DFT results

formula; case; functional; remark; clamped-ion piezoelectric constant e33 [C/m²]; internal-strain part of the piezoelectric constant e33 [C/m²]; clamped-ion elastic constant C33 [GPa]
HfO2:Ho (Pca2₁, 18.8% cation-site substitution, 4.69% of O sites vacant for charge balance); σ = 0, Hf26Ho6O61 SQS (one configuration), monodomain, direction 1 = longest axis, direction 3 = +P defined from the fluorite structure; r2SCAN+rVV10; the polar phase is strongly distorted; 0.36; -0.53; 441